Computed values

Q: What does r²SCAN give for orthorhombic TaV$_{3}$Ir$_{2}$Co$_{4}$ [Cmmm, #65]?
A: The crystallographic density D$_{x}$ is 12.66 g/cm3, the average distance from each atom to its closest neighbor is 2.366 Å, the unit cell dimension a is 9.188 Å, the b-axis length is 9.353 Å and the c-axis length is 5.824 Å.

Q: What does r²SCAN+rVV10 give for rhombohedral Ga$_{4}$BN$_{4}$As [R3m, #160]?
A: The crystallographic density D$_{x}$ is 5.567 g/cm3, the average distance from each atom to its closest neighbor is 1.899 Å, the unit cell dimension a is 3.008 Å, the c-axis length is 48.03 Å and the d$_{avg}$ (Ga site to first-shell neighbours) is 1.904 Å.

Q: What does PBEsol give for orthorhombic ScPtAuCu [Pmmm, #47]?
A: The crystallographic density D$_{x}$ is 13.36 g/cm3, the average distance from each atom to its closest neighbor is 2.763 Å, the unit cell dimension a is 3.895 Å, the b-axis length is 3.920 Å, the c-axis length is 4.074 Å and the mean distance between the gold site and the 12 closest atoms is 2.803 Å.

Q: What does r²SCAN give for rhombohedral CaIn$_{2}$SnO$_{6}$ [R$\bar{3}$, #148]?
A: The crystallographic density D$_{x}$ is 5.571 g/cm3, the average distance from each atom to its closest neighbor is 2.129 Å, the unit cell dimension a is 5.525 Å, the c-axis length is 16.39 Å and the mean distance between the calcium site and the 6 closest atoms is 2.389 Å.

Q: What does r²SCAN give for CuNbS3 [R-3]?
A: The crystallographic density D$_{x}$ is 4.645 g/cm3, the average distance from each atom to its closest neighbor is 2.351 Å, the unit cell dimension a is 6.080 Å, the c-axis length is 16.93 Å and the mean distance between the sulfur site and the 3 closest atoms is 2.426 Å.

Task: estimate the r²SCAN result for cubic Y$_{3}$PbC [Pm$\bar{3}$m, #221] (under biaxial strain of -0.8% in the (110) plane).
Answer: crystallographic density D$_{x}$ 6.907 g/cm3, average distance from each atom to its closest neighbor 2.642 Å, minimum distance from Y to its nearest neighbors 2.434 Å, maximum first-shell bond length around yttrium 2.449 Å and strain component in the direction normal to (110) 0.406 %

Q: What does r²SCAN give for monoclinic FeO$_{2}$Cl [C2/m, #12]?
A: The crystallographic density D$_{x}$ is 3.970 g/cm3, the average distance from each atom to its closest neighbor is 1.821 Å, the unit cell dimension a is 12.59 Å, the b-axis length is 3.113 Å, the c-axis length is 5.527 Å and the conventional unit cell angle β is 107.7 °.

Q: What does r²SCAN+D3(BJ) give for monoclinic Bi$_{7}$SbSe$_{12}$ [Pm, #6]?
A: The crystallographic density D$_{x}$ is 7.431 g/cm3, the average distance from each atom to its closest neighbor is 2.760 Å, the unit cell dimension a is 11.55 Å, the b-axis length is 4.104 Å, the c-axis length is 11.94 Å and the conventional unit cell angle β is 90.30 °.

Q: What does PBEsol give for tetragonal CrRuFe$_{2}$ [P4/mmm, #123] (remark: doubtful)?
A: The crystallographic density D$_{x}$ is 9.661 g/cm3, the average distance from each atom to its closest neighbor is 2.509 Å, the unit cell dimension a is 3.548 Å, the c-axis length is 3.615 Å and the mean distance between the chromium site and the 12 closest atoms is 2.525 Å.

Task: estimate the HSE06 result for tetragonal BaSrYVO$_{6}$ [I$\bar{4}$, #82].
Answer: crystallographic density D$_{x}$ 5.657 g/cm3, average distance from each atom to its closest neighbor 2.079 Å, unit cell dimension a 5.741 Å, c-axis length 8.207 Å and mean distance between the vanadium site and the 6 closest atoms 1.878 Å

Q: What does PBEsol give for ZnAg7 [Fm-3m]?
A: The crystallographic density D$_{x}$ is 10.43 g/cm3, the average distance from each atom to its closest neighbor is 2.848 Å, the unit cell dimension a is 8.055 Å and the mean distance between the silver site and the 12 closest atoms is 2.848 Å.

Q: What does PBEsol give for rhombohedral Cd$_{3}$MnS$_{2}$Se$_{2}$ [R$\bar{3}$m, #166]?
A: The crystallographic density D$_{x}$ is 6.306 g/cm3, the average distance from each atom to its closest neighbor is 2.683 Å, the unit cell dimension a is 3.838 Å, the c-axis length is 38.03 Å and the mean distance between the manganese site and the 6 closest atoms is 2.660 Å.

Q: What does PBEsol give for tetragonal Mo$_{2}$CuAl$_{2}$Ga [I4/mmm, #139]?
A: The crystallographic density D$_{x}$ is 7.160 g/cm3, the average distance from each atom to its closest neighbor is 2.624 Å, the unit cell dimension a is 4.656 Å, the c-axis length is 16.23 Å and the mean distance between the molybdenum site and the 14 closest atoms is 2.859 Å.

Q: What does r²SCAN give for rhombohedral MnB$_{2}$SiO$_{6}$ [R$\bar{3}$, #148]?
A: The crystallographic density D$_{x}$ is 3.854 g/cm3, the average distance from each atom to its closest neighbor is 1.502 Å, the unit cell dimension a is 4.546 Å, the c-axis length is 14.49 Å and the mean distance between the manganese site and the 6 closest atoms is 2.219 Å.

Task: estimate the r²SCAN result for tetragonal La$_{2}$Li$_{3}$AlGa$_{4}$ [P$\bar{4}$m2, #115].
Answer: crystallographic density D$_{x}$ 4.962 g/cm3, average distance from each atom to its closest neighbor 2.712 Å, unit cell dimension a 4.354 Å, c-axis length 10.67 Å and d$_{avg}$ (Ga site to first-shell neighbours) 2.583 Å

Q: What does PBEsol give for orthorhombic TiRuCoAl [Pmmm, #47]?
A: The crystallographic density D$_{x}$ is 7.615 g/cm3, the average distance from each atom to its closest neighbor is 2.553 Å, the unit cell dimension a is 3.030 Å, the b-axis length is 4.109 Å, the c-axis length is 4.113 Å and the mean distance between the titanium site and the 8 closest atoms is 2.554 Å.

Q: What does rev-vdW-DF2 give for monoclinic Ta$_{3}$AsS$_{6}$ [P2$_{1}$/m, #11]?
A: The crystallographic density D$_{x}$ is 7.214 g/cm3, the average distance from each atom to its closest neighbor is 2.450 Å, the unit cell dimension a is 10.93 Å, the b-axis length is 3.433 Å, the c-axis length is 11.16 Å and the conventional unit cell angle β is 117.1 °.

In experiments on NbAs2 (monoclinic, C2/m), the density is 7.41 g/cm³.
Q: What does r²SCAN give for cubic NbAs$_{2}$ [Pa$\bar{3}$, #205]?
A: The crystallographic density D$_{x}$ is 6.280 g/cm3, the average distance from each atom to its closest neighbor is 2.570 Å, the unit cell dimension a is 6.356 Å and the smallest separation between any niobium atom and another atom is 2.657 Å.

Task: estimate the HSE06 result for monoclinic ScNaV$_{2}$O$_{7}$ [C2, #5].
Answer: crystallographic density D$_{x}$ 3.115 g/cm3, average distance from each atom to its closest neighbor 1.786 Å, unit cell dimension a 7.262 Å, b-axis length 8.718 Å, c-axis length 4.876 Å and conventional unit cell angle β 103.3 °

Task: estimate the r²SCAN result for cubic Pb$_{2}$CrWO$_{6}$ [Fm$\bar{3}$m, #225] (-1.6% uniaxial strain parallel to [110]).
Answer: crystallographic density D$_{x}$ 10.08 g/cm3, average distance from each atom to its closest neighbor 2.120 Å, minimum distance from O to its nearest neighbors 1.956 Å, maximum first-shell bond length around oxygen 1.998 Å and average transverse strain 0.526 %

Q: What does HSE06 give for VSn2TaO8 [Immm]?
A: The crystallographic density D$_{x}$ is 7.156 g/cm3, the average distance from each atom to its closest neighbor is 1.996 Å, the unit cell dimension a is 6.599 Å, the b-axis length is 6.688 Å, the c-axis length is 12.56 Å and the mean distance between the vanadium site and the 6 closest atoms is 2.033 Å.

Q: What does r²SCAN give for Ba3La6CoCu2 [P-31c]?
A: The crystallographic density D$_{x}$ is 5.090 g/cm3, the average distance from each atom to its closest neighbor is 3.131 Å, the unit cell dimension a is 7.405 Å and the c-axis length is 19.67 Å.

Task: estimate the r²SCAN result for orthorhombic Sr$_{2}$Ni$_{3}$O$_{5}$ [Cmmm, #65].
Answer: crystallographic density D$_{x}$ 5.553 g/cm3, average distance from each atom to its closest neighbor 2.022 Å, unit cell dimension a 3.758 Å, b-axis length 19.40 Å, c-axis length 3.538 Å and mean distance between the nickel site and the 4 closest atoms 1.894 Å

Q: What does r²SCAN give for tetragonal YLu$_{2}$Ag$_{3}$ [P4/mmm, #123]?
A: The crystallographic density D$_{x}$ is 9.277 g/cm3, the average distance from each atom to its closest neighbor is 3.072 Å, the unit cell dimension a is 3.580 Å, the c-axis length is 10.65 Å and the mean distance between the silver site and the 14 closest atoms is 3.297 Å.